| crystal | symmetry | case | theory | total energy per atom referenced to zero strain [meV atom⁻¹] | avg. in-plane stress (+ = tension) [GPa] |
|---|---|---|---|---|---|
| ordered Cd0.8Hg0.2S0.8Te0.2 | Imm2, No. 44 | biaxial ε_∥ = +1%, (001) plane | DFT-PBEsol | 0.740 | 0.444 |